Simulation summary

The Si-Cl pair (Si_Zr–Cl_O) in baddeleyite (zirconia) (S = 1/2 center of charge 0 and roughly C1 symmetry, on the O site coordinated by 3 Zr at 2.09 Å on average) was studied in r2SCAN on HSE06 geometries (remark: this charge is never the stable one), where its combined contribution of all chlorine atoms to the net spin magnetisation equals 0.01 electrons, its combined contribution of all oxygen atoms to the net spin magnetisation equals 0.29 electrons, its combined contribution of all silicon atoms to the net spin magnetisation equals 0.00 electrons and its combined contribution of all zirconium atoms to the net spin magnetisation equals 0.70 electrons.